Calculated properties

α-Al2O3 (R-3c), Mg on Al's site next to interstitial H, charge -1, spin 1/2, about C3 symmetry, nucleus: Mg with 1 H at 1.90 Å and 6 O at 1.99 to 2.07 Å, part of the defect, 1.9 Å from the atom with the most spin by r2SCAN on HSE06 geometries (remark: this charge is never the stable one; the isotropic part lacks core polarization) => isotropic ²⁵Mg hyperfine coupling a 2.12 MHz, axial ²⁵Mg hyperfine coupling b (A∥ = a + 2b) -1.00 MHz
MgO, O-site C, charge +3, spin 1/2, about Cs symmetry, nucleus: Mg with 5 O at 1.88 to 2.32 Å and 1 C at 1.97 Å, 1.97 Å from the atom with the most spin by DD-PBE0 on HSE06 geometries (remark: this charge is never the stable one; the isotropic part lacks core polarization) => isotropic ²⁵Mg hyperfine coupling a -28.4 MHz, axial ²⁵Mg hyperfine coupling b (A∥ = a + 2b) -3.42 MHz
α-quartz SiO2 (P3221), Mg on Si's site, charge -1, spin 1/2, about C1 symmetry, nucleus: Mg with 4 O at 1.84 to 2.01 Å, part of the defect, 2.01 Å from the atom with the most spin by r2SCAN on HSE06 geometries (remark: HSE06, which gave the structure, may spread the hole too far; the isotropic part lacks core polarization) => isotropic ²⁵Mg hyperfine coupling a 3.37 MHz, axial ²⁵Mg hyperfine coupling b (A∥ = a + 2b) -0.11 MHz
monoclinic HfO2, vacancy-Mg pair (V_O–Mg_Hf), charge +1, spin 1/2, on the O site with 3 Hf at a mean 2.08 Å, about C1 symmetry, nucleus: Mg with 6 O at 2.07 to 2.18 Å, part of the defect, 2.18 Å from the atom with the most spin by DD-PBE0 on HSE06 geometries (remark: this charge is never the stable one; the isotropic part lacks core polarization) => isotropic ²⁵Mg hyperfine coupling a 2.45 MHz, axial ²⁵Mg hyperfine coupling b (A∥ = a + 2b) -0.33 MHz